DFT results

Formula, Space group, Case, Method, Remark, Result
InF2, C2/c, holes, HSE06 with spin–orbit coupling, -, thermoelectric power at 600 K and a carrier density of 1e+18 cm⁻³ 642 μV/K; thermoelectric power at 600 K and a carrier density of 1e+19 cm⁻³ 444 μV/K; thermoelectric power at 600 K and a carrier density of 1e+20 cm⁻³ 248 μV/K; thermoelectric power at 600 K and a carrier density of 1e+21 cm⁻³ 72 μV/K
NbSbF₁₀, "P1̄, triclinic", holes in the valence band, r²SCAN with spin–orbit coupling, "The holes are so heavy that they may hop rather than move in bands, which the calculation assumes", thermoelectric power at 600 K and a carrier density of 1e+18 cm⁻³ 848 μV/K; thermoelectric power at 600 K and a carrier density of 1e+19 cm⁻³ 649 μV/K; thermoelectric power at 600 K and a carrier density of 1e+20 cm⁻³ 451 μV/K; thermoelectric power at 600 K and a carrier density of 1e+21 cm⁻³ 254 μV/K
Y₂GeO₅, "C2/c, monoclinic", conduction electrons, r²SCAN with spin–orbit coupling, -, thermoelectric power at 600 K and a carrier density of 1e+18 cm⁻³ -488 μV/K; thermoelectric power at 600 K and a carrier density of 1e+19 cm⁻³ -293 μV/K; thermoelectric power at 600 K and a carrier density of 1e+20 cm⁻³ -120 μV/K
magnesium hafnium titanium nitride (Mg₃HfTi₂N₆), "C2/m, monoclinic", holes in the valence band, r²SCAN with spin–orbit coupling, "The undoped crystal's own electrons and holes change the coefficient by 10 μV/K or more up to 10¹⁹ per cm³ at 900 K, and the second set's often at heavier doping and lower temperature too. Those values hang on the gap, and on giving electrons and holes the same relaxation time. r2SCAN usually makes a gap too narrow. HSE06 gives these bands a gap of 1.49 eV", thermoelectric power at 600 K and a carrier density of 1e+18 cm⁻³ 621 μV/K; thermoelectric power at 600 K and a carrier density of 1e+19 cm⁻³ 426 μV/K; thermoelectric power at 600 K and a carrier density of 1e+20 cm⁻³ 242 μV/K; thermoelectric power at 600 K and a carrier density of 1e+21 cm⁻³ 118 μV/K
BaSc2F8, C2/m, holes, HSE06 with spin–orbit coupling, "The holes are so heavy that they may hop rather than move in bands, which the calculation assumes", thermoelectric power at 600 K and a carrier density of 1e+18 cm⁻³ 836 μV/K; thermoelectric power at 600 K and a carrier density of 1e+19 cm⁻³ 638 μV/K; thermoelectric power at 600 K and a carrier density of 1e+20 cm⁻³ 439 μV/K; thermoelectric power at 600 K and a carrier density of 1e+21 cm⁻³ 236 μV/K
Y₂TeO₆, "P2₁2₁2₁, orthorhombic", holes in the valence band, r²SCAN with spin–orbit coupling, "The holes are so heavy that they may hop rather than move in bands, which the calculation assumes", thermoelectric power at 600 K and a carrier density of 1e+18 cm⁻³ 840 μV/K; thermoelectric power at 600 K and a carrier density of 1e+19 cm⁻³ 641 μV/K; thermoelectric power at 600 K and a carrier density of 1e+20 cm⁻³ 443 μV/K; thermoelectric power at 600 K and a carrier density of 1e+21 cm⁻³ 242 μV/K
SmBi₂O₄Cl, "P4/mmm, tetragonal", conduction electrons, HSE, -, thermoelectric power at 600 K and a carrier density of 1e+18 cm⁻³ -431 μV/K; thermoelectric power at 600 K and a carrier density of 1e+19 cm⁻³ -239 μV/K; thermoelectric power at 600 K and a carrier density of 1e+20 cm⁻³ -85 μV/K
SO₃, "P2₁/c, monoclinic", holes in the valence band, HSE06 with spin–orbit coupling, -, thermoelectric power at 600 K and a carrier density of 1e+18 cm⁻³ 780 μV/K; thermoelectric power at 600 K and a carrier density of 1e+19 cm⁻³ 581 μV/K; thermoelectric power at 600 K and a carrier density of 1e+20 cm⁻³ 384 μV/K; thermoelectric power at 600 K and a carrier density of 1e+21 cm⁻³ 194 μV/K
Ca₂GeB₂O₇, "P4̄2₁m, tetragonal", conduction electrons, r²SCAN with spin–orbit coupling, -, thermoelectric power at 600 K and a carrier density of 1e+18 cm⁻³ -521 μV/K; thermoelectric power at 600 K and a carrier density of 1e+19 cm⁻³ -325 μV/K; thermoelectric power at 600 K and a carrier density of 1e+20 cm⁻³ -146 μV/K; thermoelectric power at 600 K and a carrier density of 1e+21 cm⁻³ -48 μV/K
mercury phosphide (HgP₂), "P6₃/mmc, hexagonal", conduction electrons, r²SCAN with spin–orbit coupling, "The undoped crystal's own electrons and holes change the coefficient by 10 μV/K or more up to 10¹⁹ per cm³ at 600 K and up to 10¹⁹ at 900 K, and the second set's often at heavier doping and lower temperature too. Those values hang on the gap, and on giving electrons and holes the same relaxation time. r2SCAN usually makes a gap too narrow. HSE06 gives these bands a gap of 0.27 eV", thermoelectric power at 600 K and a carrier density of 1e+18 cm⁻³ -268 μV/K; thermoelectric power at 600 K and a carrier density of 1e+19 cm⁻³ -401 μV/K; thermoelectric power at 600 K and a carrier density of 1e+20 cm⁻³ -226 μV/K; thermoelectric power at 600 K and a carrier density of 1e+21 cm⁻³ -79 μV/K
SrGeO3, C2/c, electrons, r²SCAN with spin–orbit coupling, -, thermoelectric power at 600 K and a carrier density of 1e+18 cm⁻³ -474 μV/K; thermoelectric power at 600 K and a carrier density of 1e+19 cm⁻³ -279 μV/K; thermoelectric power at 600 K and a carrier density of 1e+20 cm⁻³ -111 μV/K
BaZnOSe, Cmcm, holes, HSE06 with spin–orbit coupling, -, thermoelectric power at 600 K and a carrier density of 1e+18 cm⁻³ 563 μV/K; thermoelectric power at 600 K and a carrier density of 1e+19 cm⁻³ 366 μV/K; thermoelectric power at 600 K and a carrier density of 1e+20 cm⁻³ 183 μV/K; thermoelectric power at 600 K and a carrier density of 1e+21 cm⁻³ 65 μV/K
KC₃O₅N₄H, "P1̄, triclinic", conduction electrons, r²SCAN with spin–orbit coupling, "The electrons are so heavy that they may hop rather than move in bands, which the calculation assumes", thermoelectric power at 600 K and a carrier density of 1e+18 cm⁻³ -783 μV/K; thermoelectric power at 600 K and a carrier density of 1e+19 cm⁻³ -584 μV/K; thermoelectric power at 600 K and a carrier density of 1e+20 cm⁻³ -386 μV/K; thermoelectric power at 600 K and a carrier density of 1e+21 cm⁻³ -182 μV/K
HgZnS2, I-42d, holes, r²SCAN with spin–orbit coupling, "The undoped crystal's own electrons and holes change the coefficient by 10 μV/K or more up to 10¹⁸ per cm³ at 900 K, and the second set's often at heavier doping and lower temperature too. Those values hang on the gap, and on giving electrons and holes the same relaxation time. r2SCAN usually makes a gap too narrow. HSE06 gives these bands a gap of 1.62 eV", thermoelectric power at 600 K and a carrier density of 1e+18 cm⁻³ 667 μV/K; thermoelectric power at 600 K and a carrier density of 1e+19 cm⁻³ 470 μV/K; thermoelectric power at 600 K and a carrier density of 1e+20 cm⁻³ 278 μV/K; thermoelectric power at 600 K and a carrier density of 1e+21 cm⁻³ 114 μV/K
pyrite-type SiP2, Pa-3, holes, HSE06 with spin–orbit coupling, -, thermoelectric power at 600 K and a carrier density of 1e+18 cm⁻³ 21 μV/K; thermoelectric power at 600 K and a carrier density of 1e+19 cm⁻³ 21 μV/K; thermoelectric power at 600 K and a carrier density of 1e+20 cm⁻³ 24 μV/K; thermoelectric power at 600 K and a carrier density of 1e+21 cm⁻³ 29 μV/K
Y2Ti2O5S2, I4/mmm, electrons, r²SCAN with spin–orbit coupling, "The undoped crystal's own electrons and holes change the coefficient by 10 μV/K or more up to 10¹⁸ per cm³ at 900 K, and the second set's often at heavier doping and lower temperature too. Those values hang on the gap, and on giving electrons and holes the same relaxation time. r2SCAN usually makes a gap too narrow. HSE06 gives these bands a gap of 1.91 eV", thermoelectric power at 600 K and a carrier density of 1e+18 cm⁻³ -635 μV/K; thermoelectric power at 600 K and a carrier density of 1e+19 cm⁻³ -437 μV/K; thermoelectric power at 600 K and a carrier density of 1e+20 cm⁻³ -240 μV/K; thermoelectric power at 600 K and a carrier density of 1e+21 cm⁻³ -63 μV/K